[HSE06] TlCaF3 in #221 (remark: doubtful: two programs disagree under PBEsol): atomic volume = 18.1 Å^3/atom
[rVV10] alpha-N in #205: atomic volume = 20.3 Å^3/atom